DD-PBE0 on HSE06 geometries gives Ca on Al's site next to Ca on Al's site in wurtzite AlN [P63mc] (charge +1, spin 3/2, about C1 symmetry) (remark: the ground state is unsure) a total spin-up minus spin-down population of the Al atoms of -0.01 electrons, a total spin-up minus spin-down population of the Ca atoms of 0.15 electrons and a total spin-up minus spin-down population of the N atoms of 2.86 electrons.